Calculated properties

[vdW-DF-cx] HfTiZn (P4/nmm): calculated band-gap energy = 0.00 eV
[TPSSh] Sr4SeTe3 (Cmmm): calculated band-gap energy = 2.38 eV
[GGA-PBEsol] Nb (Im-3m), -0.75% uniaxial strain along [001]: calculated band-gap energy = 0.00 eV [experiment: unstrained Nb (Im-3m): band gap = 0 eV (a metal, no gap)]
[PBEsol+D3] Cs2GeP2 (Ibam), (100) plane strained biaxially by -3.6%: calculated band-gap energy = 0.93 eV
[DD-r2SCANH] InAl3O6 (Cm): calculated band-gap energy = 6.89 eV
[HSE] Cd3PI3 (Pm): calculated band-gap energy = 2.28 eV
[SCAN] ZnPdSc (Cmcm): calculated band-gap energy = 0.00 eV
[N12] Al2AgNaS4 (I-4), (001) plane strained biaxially by -1%: calculated band-gap energy = 2.83 eV
[WC] LuNaSb2O6 (R3), cell parameters taken from NaLuBi2O6: calculated band-gap energy = 1.13 eV
[HISS] Zn4FeMn (P4/mmm): calculated band-gap energy = 0.00 eV
[HISS] ordered Ta0.75Nb0.25As0.25P0.75 (Cm): calculated band-gap energy = 0.00 eV
[vdW-DF-cx] L11 PtPd: calculated band-gap energy = 0.00 eV
[Hartree-Fock] GaZn2AgSe4 (I-42m): calculated band-gap energy = 7.92 eV
[DSH] AsS2 (C2): calculated band-gap energy = 2.48 eV
[rMS-RPBEl] Sn2GePb9 (P3m1): calculated band-gap energy = 0.00 eV
[BLYP] ordered Fe2Sb0.5As0.5 (Imma): calculated band-gap energy = 0.00 eV
[r2SCANh] In2S3 (R-3c), -1% biaxial strain in the (11-20) plane: calculated band-gap energy = 1.69 eV [experiment: unstrained In2S3 (β, I41/amd): band gap = 2.0 eV]
[HSE] Zn2AgBa (R-3m): calculated band-gap energy = 0.00 eV
[HSE] PdZr2Ge (P4/mmm): calculated band-gap energy = 0.00 eV
[AM05] hexagonal-diamond germanium (P6_3/mmc), (11-20) plane strained biaxially by +2.4%: calculated band-gap energy = 0.00 eV
[evGW@r2SCAN] HfSSe (P3m1), (0001)-plane biaxial strain: -4.5%, cell clamped out of plane: calculated band-gap energy = 0.96 eV
[r²SCAN] GaIn3YN5 (R3m): calculated band-gap energy = 0.59 eV
[HSE] ordered Cs0.5Rb0.5SiH2 (P1): calculated band-gap energy = 2.88 eV
[r2SCAN50+SOC] VBiO5 (C2/c), -0.75% biaxial strain in the (001) plane: calculated band-gap energy = 5.21 eV